According to r2SCAN+rVV10, the reaction Sr(acnac)* + F* → Sr vacancy + SrF(acnac)(g) (acnac = 4-iminopent-2-en-2-olate) at a top Sr atom (originally bonded to 7 F) on SrF2(111) surface (1.29 nm² supercell) (remark: not checked against measurements) has a desorption energy of the etching product of 5.83 eV.
According to RPBE//r2SCAN+rVV10, the reaction La(NMe3)* + 3 F* → La vacancy + LaF3(NMe3)(g) at a top La atom (originally bonded to 9 F) on LaF3(0001) surface (1.33 nm² supercell) (remark: not checked against measurements) has a desorption energy of the etching product of 2.41 eV.
At the RPBE//r2SCAN+rVV10 level, the reaction Mg(Me2amd)2* → Mg vacancy + Mg(Me2amd)2(g) (Me2amd = N,N'-dimethylacetamidinate) at a top Mg atom (originally bonded to 5 Cl) on MgCl2(10-14) surface (1.56 nm² supercell) (remark: not checked against measurements) shows a desorption energy of the etching product of 0.67 eV.
According to rev-vdW-DF2//r2SCAN+rVV10, the reaction Ni(HCOO)* + Cl* → Ni vacancy + NiCl(HCOO)(g) at a top Ni atom (originally bonded to 5 Cl) on NiCl2(10-14) surface (1.44 nm² supercell) (remark: not checked against measurements) has a desorption energy of the etching product of 2.69 eV.
At the RPBE//r2SCAN+rVV10 level, the reaction HfBr3* + F* → Hf vacancy + HfFBr3(g) at a top Hf atom (originally bonded to already come out onto the surface, 6.3 Å from its site, and has 6 F) on m-HfO2(-111) fluorinated to 18.3 F per nm² (1.31 nm² supercell with the surface rebuilt) (remark: not checked against measurements; the surface has many rebuilt forms, and lower ones may exist; the surface is metastable, as it has a lower form) shows a desorption energy of the etching product of 0.99 eV.
At the r2SCAN+rVV10 level, the reaction Sn(acac)4* → Sn vacancy + Sn(acac)4(g) at a top Sn atom (originally bonded to 5 O and 1 F) on fluorinated rutile SnO2(110) slab with 9.3 surface F per nm² (1.29 nm² supercell) (remark: not checked against measurements; a state may be metastable; crowded by its periodic images; sensitive to the slab's thickness) shows a desorption energy of the etching product of 2.92 eV.
According to HSE06-D3(BJ)//r2SCAN+rVV10, the reaction Al(HCOO)2* + F* → Al vacancy + AlF(HCOO)2(g) at a top Al atom (originally bonded to 5 F) on α-AlF3(01-12) at the pentacoordinated surface site (1.92 nm² supercell) (remark: not checked against measurements; a state may be metastable) has a desorption energy of the etching product of 5.81 eV.
At the r2SCAN+rVV10 level, the reaction Hf* + 4 F* → Hf vacancy + HfF4(g) at a top Hf atom (originally bonded to 6 F) on HfF4(100) (1.52 nm² cell) (remark: not checked against measurements) shows a desorption energy of the etching product of 3.65 eV.
According to ωB97M-V//r2SCAN+rVV10, the reaction Al(NMe2)* + 2 F* → Al vacancy + AlF2(NMe2)(g) at a top Al atom (originally bonded to 3 F and 3 O) on fluorinated α-Al2O3(0001), with 10.2 F per nm² (in a rebuilt form of the surface, 1.37 nm² cell) (remark: not checked against measurements; the starting site has a lower form; the surface has many rebuilt forms, and lower ones may exist) has a desorption energy of the etching product of 5.49 eV.
According to RPBE//r2SCAN+rVV10, the reaction Al(HCOO)* + 2 F* → Al vacancy + AlF2(HCOO)(g) at a top Al atom (originally bonded to 4 F and 2 O) on amorphous AlOF model (1.39 nm² supercell with the surface rebuilt) (remark: not checked against measurements; one site of one small amorphous model) has a desorption energy of the etching product of 3.24 eV.
According to HSE06-D3(BJ)//r2SCAN+rVV10, the reaction Cu(CNCH3)* + Cl* → Cu vacancy + CuCl(CNCH3)(g) at a top Cu atom (originally bonded to 3 Cl) on CuCl(110) surface (1.60 nm² supercell) (remark: not checked against measurements; the whole slab distorted, so it may not be the real surface) has a desorption energy of the etching product of 2.30 eV.
According to rev-vdW-DF2//r2SCAN+rVV10, the reaction Ga(Me2amd)* + 2 F* → Ga vacancy + GaF2(Me2amd)(g) (Me2amd = N,N'-dimethylacetamidinate) at a top Ga atom (originally bonded to 3 F and 2 O) on (010) surface of fluorinated β-Ga2O3, 11.6 F atoms/nm² (1.37 nm² supercell) (remark: not checked against measurements; the surface is metastable, as it has a lower form) has a desorption energy of the etching product of 4.57 eV.
According to RPBE//r2SCAN+rVV10, the reaction Ni(acac)* + F* → Ni vacancy + NiF(acac)(g) at a top Ni atom (originally bonded to 5 F) on NiF2(110) surface (1.20 nm² supercell) (remark: not checked against measurements) has a desorption energy of the etching product of 1.96 eV.
According to r2SCAN+rVV10, the reaction Hf(Me2amd)* + 3 Cl* → Hf vacancy + HfCl3(Me2amd)(g) (Me2amd = N,N'-dimethylacetamidinate) at a top Hf atom (originally bonded to 4 O and 3 Cl) on chlorinated monoclinic HfO2(-111), with 9.2 Cl per nm² (1.31 nm² cell) (remark: not checked against measurements; includes the strain of a crowded layer; may include a rearrangement of the surface) has a desorption energy of the etching product of 2.23 eV.
According to HSE06-D3(BJ)//r2SCAN+rVV10, the reaction HfI* + 3 F* → HfF3I(g) at the added Hf atom (originally bonded to 6 F) on HfF4(100) with a single extra HfF4 formula unit (1.52 nm² supercell) (remark: not checked against measurements) has a desorption energy of the etching product of 1.79 eV.
According to HSE06-D3(BJ)//r2SCAN+rVV10, the reaction Ti(CH3COO)4* + 4 H* (on O) → Ti vacancy holding 4 H + Ti(CH3COO)4(g) at a top Ti atom (originally bonded to 5 O) on uncovered (110) surface of TiO2 in the rutile structure (1.15 nm² supercell) (remark: not checked against measurements; a state may be metastable; crowded by its periodic images; sensitive to the slab's thickness) has a desorption energy of the etching product of 3.53 eV.
According to rev-vdW-DF2//r2SCAN+rVV10, the reaction Ca* + 2 F* → Ca vacancy + CaF2(g) at a top Ca atom (originally bonded to 7 F) on CaF2(111) surface (1.52 nm² supercell) (remark: not checked against measurements) has a desorption energy of the etching product of 5.92 eV.
At the r2SCAN+rVV10 level, the reaction Cu(CH3COO)* → Cu(CH3COO)(g) at the added Cu atom (originally bonded to 3 Cu) on Cu(111) (one adatom) (1.37 nm² supercell) (remark: not checked against measurements) shows a desorption energy of the etching product of 3.44 eV.
At the ωB97M-V//r2SCAN+rVV10 level, the reaction InCl3(CO)2* + 3 H* (on O) → In vacancy holding 3 H + InCl3(CO)2(g) at a top In atom (originally bonded to 5 O) on bare (111) facet of bixbyite-structured In2O3 (1.78 nm² supercell) (remark: not checked against measurements; a state may be metastable) shows a desorption energy of the etching product of 2.48 eV.
At the rev-vdW-DF2//r2SCAN+rVV10 level, the reaction ZnCl2(PMe3)* + 2 H* (on O) → Zn vacancy holding 2 H + ZnCl2(PMe3)(g) at a top Zn atom (originally bonded to 3 O) on clean (10-10) facet of wurtzite-structure ZnO (1.34 nm² supercell) (remark: not checked against measurements; a state may be metastable) shows a desorption energy of the etching product of 2.90 eV.
According to rev-vdW-DF2//r2SCAN+rVV10, the reaction SnCl3* + F* → Sn vacancy + SnFCl3(g) at a top Sn atom (originally bonded to 6 F) on SnF4(001) surface (1.65 nm² supercell) (remark: not checked against measurements; a state may be metastable) has a desorption energy of the etching product of 1.79 eV.
At the HSE06-D3(BJ)//r2SCAN+rVV10 level, the reaction Zn(CH3)* + F* → Zn vacancy + ZnF(CH3)(g) at a top Zn atom (originally bonded to 5 F) on ZnF2(110) surface (1.65 nm² supercell) (remark: not checked against measurements) shows a desorption energy of the etching product of 2.22 eV.
According to r2SCAN+rVV10, the reaction Cu(NH3)* + 2 Cl* → Cu vacancy + CuCl2(NH3)(g) at a top Cu atom (originally bonded to 4 Cl) on CuCl2(001) (1.67 nm² cell) (remark: not checked against measurements; a lower magnetic state may exist) has a desorption energy of the etching product of 2.41 eV.
At the HSE06-D3(BJ)//r2SCAN+rVV10 level, the reaction Co(HCOO)2* → Co vacancy + Co(HCOO)2(g) at a top Co atom (originally bonded to 5 Cl) on CoCl2(10-14) surface (1.49 nm² supercell) (remark: not checked against measurements) shows a desorption energy of the etching product of 2.69 eV.
According to r2SCAN+rVV10, the reaction Y* + 3 F* → Y vacancy + YF3(g) at a top Y atom (originally bonded to 8 F) on YF3(010) surface (1.66 nm² supercell) (remark: not checked against measurements) has a desorption energy of the etching product of 6.57 eV.
At the r2SCAN+rVV10 level, the reaction Fe(acac)* + Cl* → Fe vacancy + FeCl(acac)(g) at a top Fe atom (originally bonded to 5 Cl) on FeCl2(10-14) surface (1.50 nm² supercell) (remark: not checked against measurements; includes a rearrangement of the surface; the vacancy's form may be peculiar to r2SCAN+rVV10) shows a desorption energy of the etching product of 1.97 eV.
At the ωB97M-V//r2SCAN+rVV10 level, the reaction MgBr* + F* → Mg vacancy + MgFBr(g) at a top Mg atom (originally bonded to 5 F) on MgF2(110) (1.58 nm² cell) (remark: not checked against measurements; a state may be metastable) shows a desorption energy of the etching product of 4.72 eV.
According to ωB97M-V//r2SCAN+rVV10, the reaction ZrBr* + 3 F* → Zr vacancy + ZrF3Br(g) at a top Zr atom (originally bonded to 6 F) on β-ZrF4(-111) (1.80 nm² cell) (remark: not checked against measurements) has a desorption energy of the etching product of 2.65 eV.